Simulation summary

NbIrPd (space group Cmcm) | r2SCAN meta-GGA | density of states at the Fermi level with spin-orbit coupling: 0.38 per eV per atom